{"formula": "Pd₄Te", "sg": "Fdd2", "case": "(010)-oriented surface, 9.9 Å thin film", "xc": "r2SCAN", "density of states within about 0.2 eV of the Fermi energy [states/eV per atom]": 0.787}
{"formula": "Co2Si3", "case": "(0001) film, about 9 Å thick", "xc": "HSE06", "density of states within about 0.2 eV of the Fermi energy [states/eV per atom]": 0.419}
{"formula": "PdSn", "sg": "Pnma", "xc": "HSE06", "density of states within about 0.2 eV of the Fermi energy [states/eV per atom]": 0.198}
{"formula": "Sr2CoPtO6", "sg": "I4/m", "case": "(100) surface, 10.5 Å film", "xc": "PBEsol", "density of states within about 0.2 eV of the Fermi energy [states/eV per atom]": 0.516, "spin polarisation near the Fermi level [%]": -33.71, "largest on-site spin moment [μ_B]": 1.894}
{"formula": "Ru₅Pt₂", "sg": "Immm", "xc": "r2SCAN", "density of states within about 0.2 eV of the Fermi energy [states/eV per atom]": 1.006}
{"formula": "CoNi₂Al₄", "sg": "R3̄m", "xc": "rev-vdW-DF2", "density of states within about 0.2 eV of the Fermi energy [states/eV per atom]": 0.277}
{"formula": "TiNbMo₄", "sg": "Cmmm", "case": "(010)-oriented surface, 14.3 Å thin film", "xc": "PBEsol", "remark": "doubtful", "density of states within about 0.2 eV of the Fermi energy [states/eV per atom]": 1.156}
{"formula": "RuNi₄", "sg": "I4/m", "case": "(110)-oriented surface, 11.9 Å thin film", "xc": "HSE06", "density of states within about 0.2 eV of the Fermi energy [states/eV per atom]": 0.703}
{"formula": "Ag₃GeS₄", "sg": "Pmn2₁", "case": "(010)-oriented surface, 13.6 Å thin film", "xc": "r2SCAN", "density of states within about 0.2 eV of the Fermi energy [states/eV per atom]": 0.573}
{"formula": "Sr₂AgGa", "sg": "P4/mmm", "case": "(110)-oriented surface, 10.8 Å thin film", "xc": "AM05", "remark": "doubtful", "density of states within about 0.2 eV of the Fermi energy [states/eV per atom]": 0.644}
{"formula": "Y₃Ag₃Si₂Ge", "sg": "P6̄2m", "xc": "r2SCAN", "density of states within about 0.2 eV of the Fermi energy [states/eV per atom]": 0.132}
{"formula": "Ag₂ClF₂", "sg": "Fddd", "xc": "optB88-vdW", "density of states within about 0.2 eV of the Fermi energy [states/eV per atom]": 0.663}
{"formula": "RuCu₂Al₆", "sg": "P3̄m1", "case": "(101̄0)-oriented surface, 10.5 Å thin film", "xc": "r²SCAN+SOC", "density of states within about 0.2 eV of the Fermi energy [states/eV per atom]": 0.430}
{"formula": "RaN₂", "sg": "C2/c", "xc": "PBEsol", "density of states within about 0.2 eV of the Fermi energy [states/eV per atom]": 0.563}
{"formula": "YPd₂ZnGa₂", "sg": "P3̄m1", "case": "(112̄0)-oriented surface, 4.3 Å thin film", "xc": "r2SCAN", "remark": "doubtful", "density of states within about 0.2 eV of the Fermi energy [states/eV per atom]": 0.487}
{"formula": "MnIr₃Al₂", "sg": "P3̄m1", "case": "(101̄0)-oriented surface, 11.0 Å thin film", "xc": "r2SCAN", "density of states within about 0.2 eV of the Fermi energy [states/eV per atom]": 0.368, "spin polarisation near the Fermi level [%]": 25.44, "largest on-site spin moment [μ_B]": 3.759}